crystal & symmetry & method & remark & energy relative to the composition-weighted average of Cd2SeTe and Cd2STe in their R3m forms [meV atom⁻¹] \\
\hline
Cd8SeS3Te4 & Pm & HSE06 & doubtful: it includes the strain energy of another functional's geometry & 0.499 \\
Cd8Se3STe4 & Pm & LDA & doubtful: it includes the strain energy of another functional's geometry & 0.510 \\